Calculated properties

At the rev-vdW-DF2//r²SCAN+rVV10 level, the etch step (*O)3Si(OH) + HF(g) + NH3(g) → (*O)2SiF(OH) + *OH + NH3(g) (HF breaking the Si-O back bond, with NH3 as the proton's relay) on α-quartz SiO2(10-10) with 7.6 vicinal silanols per nm² (1.31 nm² cell) (remark: not checked against measurements; a proton is already shared or passed in the adsorbed state) shows a coadsorption energy E$_{coads}$ of both reactant molecules (negative = bound) of -1.76 eV.